DFT results

Formula & Space group & System & Theory & Remark & Result \\
\hline
Fe₂Te₃Se & Pm, No. 6 & - & rSCAN & doubtful: it includes the strain energy of another functional's geometry & energy of mixing from FeTe2 and FeSe2 in the Pnnm structure 30.90 meV/atom \\
HgZnSe₂ & R3m, No. 160 & - & hybrid DFT (HSE06) & - & calculated band gap 0.74 eV \\
InGaP₂ & R3m, No. 160 & Pb at the In position (PbIn) (site 1 of 2), 1 in 8 & DFT (PBEsol) & - & lattice constant a 4.018 Å; lattice constant c 39.54 Å; mean distance from the doped site to its 4 nearest neighbours 2.622 Å; change in volume per atom 1.480 % \\
C & R-3m, No. 166 & neutral monovacancy (VC) (site 2 of 2), 36-atom cell & rVV10 & - & mean outward shift of the defect site's first shell of neighbours 0.054 Å; largest shift of a host atom 0.080 Å \\